Within PBE, AgYO2 (space group #194) (ε_biax = +2.4% in the (0001) plane) is found to have a volume of 17.4 Å³ per atom. Within HSE03, an isolated sheet of Cr4S3OBr4 (isotropic in-plane strain of +2%) (remark: doubtful: the step to a band edge, which was taken from another method's bands, may not hold here) is found to have an electron affinity of 5.26 eV.